Computed values

## Pd$_{4}$AuIn (C2/m), (100) face, slab thickness = 12.6 Å
r2SCAN meta-GGA results
mean distance to the nearest neighbour: 2.763 Å
distance between the film's outermost nuclei: 11.10 Å
shortest distance between two atoms: 2.732 Å

## CoPdSi$_{4}$ (R$\bar{3}$m), neutral V$_{\mathrm{Pd}}$, 24-atom host supercell
r2SCAN meta-GGA results
density of states within about 0.4 eV of the Fermi level: 0.256 states/eV per atom

## CaMgAu4In2 (R-3m), (11-20) surface, 11.9 Å film
DFT (PBEsol) results
work function: 4.01 eV

## Ge3Si6C (Imm2), neutral Si-on-Ge antisite (site 1 of 3), 50-atom cell, from the pure elements
r2SCAN meta-GGA results
formation energy: -0.10 eV

## GeSi3C3Sn (P3m1), neutral H interstitial, 48-atom cell
HSE06 hybrid DFT results
remark: doubtful: the cells may differ in a second way, such as a distortion that only some of them made, so their differences needn't come from the stated change
density of states within about 0.4 eV of the Fermi level: 0.085 states/eV per atom

## La$_{5}$Se$_{4}$S (I4/mmm), (100) face, slab thickness = 8.5 Å
TASK results
work function: 1.47 eV

## Fe (R$\bar{3}$m), (0001) face, slab thickness = 3.9 Å
PBEsol+DMFT results
largest lasting moment of a d shell in the paramagnet: 0.789 μB
largest instantaneous moment of a d shell: 2.019 μB
mass enhancement of the quasiparticles: 2.044

## TaW$_{2}$Al (Immm)
DFT (PBEsol) results
elastic Debye temperature: 248.2 K

## BaCaMg (C2/m), La$_{\mathrm{Ca}}$, 1/12 substitution
HSE06 hybrid DFT results
density of states within about 0.4 eV of the Fermi level: 1.026 states/eV per atom

## CoPdNi2 (R3m)
DFT (PBEsol) results
volume: 11.6 Å³ per atom

## Cs$_{2}$InCrI$_{5}$Cl (I4mm)
DFT (PBEsol) results
remark: not the ground state
hole mass (harmonic mean over directions): 0.464 m_e
highest zone-centre vibration of the computed cell: 265.2 cm⁻¹
largest spin moment on one atom: 2.892 μB

## La$_{2}$Ni$_{2}$O$_{5}$ (P4$_{2}$/m), (110) face, slab thickness = 9.3 Å
r²SCAN+rVV10 results
electron affinity: 1.73 eV

## Pt$_{5}$TlAs (P4/mmm), neutral Pt$_{\mathrm{As}}$, 28-atom cell, chemical potentials of the pure elements
DFT (PBEsol) results
formation energy: 2.41 eV

## SrRu$_{2}$P$_{2}$ (I4/mmm), Cu$_{\mathrm{Ru}}$, 1/10 substitution
r²SCAN+rVV10 results
substitution energy: 1.51 eV

## BeZn$_{3}$Te$_{4}$ (P$\bar{4}$3m), I$_{\mathrm{Te}}$, 1/16 substitution
HSE06 hybrid DFT results
remark: doubtful: it includes the strain energy of another functional's geometry
substitution energy: 2.10 eV

## TiSn$_{4}$S$_{2}$Se$_{8}$ (P3m1), neutral V$_{\mathrm{S}}$ (site 1 of 2), 45-atom cell, chemical potentials of the pure elements
rVV10 results
formation energy: 1.12 eV

## MoCo$_{3}$SiGe$_{3}$ (P1)
DFT (PBEsol) results
formation energy: -0.26 eV per atom

## FrRbK2Br3Cl (Pm)
r2SCAN meta-GGA results
mean distance from Cl to its 6 nearest neighbours: 3.366 Å
mean distance from Br to its 6 nearest neighbours: 3.437 Å

## TlF, slab cut parallel to the (010) plane, ~9 Å thick, outermost Tl replaced by K
HSEsol results
computed band gap: 4.45 eV

## Zr$_{4}$NiCu (I422), neutral V$_{\mathrm{Ni}}$, 24-atom host supercell
TASK results
density of states within about 0.4 eV of the Fermi level: 0.999 states/eV per atom

## Ru2Co (P-6m2)
r2SCAN meta-GGA results
lattice constant a: 2.662 Å
lattice constant c: 12.44 Å
density: 11.36 g/cm³
mean distance to the nearest neighbour: 2.569 Å
shortest distance between two atoms: 2.549 Å

## RbTlIn$_{2}$Cl$_{4}$ (P2/m)
HSE06 hybrid DFT results
elastic Debye temperature: 130.7 K

## FePd$_{8}$CuNi (Cm)
N12 results
net magnetic moment: 0.55 μB per atom

## Pd$_{3}$Te$_{2}$ (Cmcm)
r2SCAN meta-GGA results
lattice constant a: 3.896 Å
lattice constant b: 12.76 Å
lattice constant c: 7.975 Å